Calculated properties

DFT (r2SCAN) predicts that ZrTi3O8 (C222) has a theoretical band gap of 2.66 eV. hybrid DFT (HSE06) gives Zn4GaAl5S12 (P1) a theoretical band gap of 3.90 eV. DFT (r2SCAN) predicts that Ta6Au5C4 (P3m1) has a theoretical band gap of 0.00 eV. r2SCAN+rVV10 predicts that B5C6N5 (Cm) has a theoretical band gap of 0.00 eV.